Simulation summary

At the revTPSS level, Cu6GeRb2Sn (R3m) shows an electronic density of states near the Fermi level (within about 0.2 eV) of 0.289 states/eV per atom.
At the DFT (PBEsol) level, CsInI3 (R-3) (-0.75% biaxial strain in the (0001) plane) shows a lattice parameter along the a axis of 8.458 angstrom, a lattice parameter c of 20.96 angstrom, a ρ of 4.822 g/cm^3, a mean nearest-neighbor separation of 3.203 angstrom, a shortest Cs–X distance (X in the first shell) of 4.032 angstrom and a largest Cs–ligand distance in the first coordination shell of 4.426 angstrom.
According to DFT (PBEsol), AuSbZn (P63mc) (+3% (0001) biaxial strain) has an atomic volume of 22.1 Å³ per atom.
According to rev-vdW-DF2, NbSe8Ta2W (Pmm2) has a formation enthalpy of -0.75 eV atom⁻¹.
At the DFT-LDA level, thortveitite-type Ge2In2O7 (C2/m) (remark: doubtful: it includes the strain energy of another functional's geometry) shows a formation enthalpy of -1.91 eV atom⁻¹.
At the DFT (PBEsol) level, B6Mn23 (Fm-3m) (under 1.5 GPa pressure) (remark: doubtful) shows a magnetic moment per atom of 0.42 Bohr magnetons per atom.
At the DFT-LDA level, HfMn4W (F-43m) (+4.5% strain applied along the [111] axis) (remark: doubtful: the average over energy may be far from the value at the Fermi level itself, and can even change the other way) shows an electronic density of states near the Fermi level (within about 0.2 eV) of 1.615 states/eV per atom.
According to HSE06+D3(BJ), C3H3BrN2S3 (P21/m) (-1% biaxial strain in the (001) plane) has a computed band gap of 2.21 eV.
At the r2SCAN+D3(BJ) level, β-acetonitrile (C2H3N) (under 6 GPa pressure) shows a computed band gap of 5.87 eV.
In experiments on O3PbSn (phase not stated), the density is 8.1 g/cm³. At the DFT (PBEsol) level, O3PbSn (R-3) shows a ρ of 7.536 g/cm^3, a mean nearest-neighbor separation of 2.118 angstrom and a lattice parameter along the a axis of 5.479 angstrom.
According to TASK, CaCl3In (R3m) (remark: doubtful) has a hole effective mass (harmonic mean over directions) of 3.014 m_0.
According to r2SCAN+rVV10, Hf3Zr6Ti3Fe2Se4 (P31m) (at 1.5 GPa) has an electronic density of states near the Fermi level (within about 0.4 eV) of 0.706 states/eV per atom.